DFT results

[HSE06 at r2SCAN's lattice] alpha-Al2O3 (space group R-3c), C on Al's site next to Zn on Al's site, charge 0, C1 symmetry: average distance between the defect C atom and 3 neighboring O atoms = 1.288 Å